Computed values

LiMg$_6$MnO$_8$ (lithium magnesium manganese oxide) (P4/mmm); r2SCAN meta-GGA (remark: the magnetic order is undecided); largest atomic moment 3.32 μB; magnetisation 0.32 T; size of the spin polarisation at Fermi level 100 %; lead of parallel spins over the best other order 0.0 meV per magnetic atom
AgMnCl$_3$ (silver manganese chloride) (Pm$\bar{3}$m); r²SCAN+U+rVV10; net magnetic moment 0.0 μB/atom
LuSbO$_4$ (P2/c); HSE06 hybrid DFT; calculated least direct gap 4.44 eV
intermetallic FeZn$_3$ (I4/mmm); r2SCAN meta-GGA; calculated band gap 0.0 eV
Sr$_2$LiSiO$_4$F (P2$_1$/m); HSE06 hybrid DFT; calculated least direct gap 6.81 eV
Zr$_2$ZnSb$_3$ (zirconium zinc antimonide) (P$\bar{4}$m2); r2SCAN meta-GGA; net magnetic moment 0.0 μB/atom
FeSbO$_4$ (I4$_1$md); r²SCAN+U; largest atomic moment 4.00 μB; lead of parallel spins over the best other order -102 meV per magnetic atom
Na$_2$AgAs (sodium silver arsenide) (Cmcm); r²SCAN+rVV10; net magnetic moment 0.0 μB/atom